Simulation summary

HSE06 hybrid DFT run on a Si dangling bond (backed by three Si) with added OH near the interface of HfSiO4 on Si(001), 0.6 Å into the Si from interface 2, the lower (001) face of Si against HfSiO4 (remark: one site in one model; the site was built around H, so may be tight; a lower structure may be missing; its depth differs with its charge; not checked against measurements) finished: reaction energy for passivation exchanging atoms with gas-phase O₂ and H₂, Fermi level at mid-gap of Si, exothermic negative = -4.32 eV, reaction energy ΔE of defect + H₂O → passivated defect + 1/2 H₂ (Fermi level at Si midgap, negative when exothermic) = -1.71 eV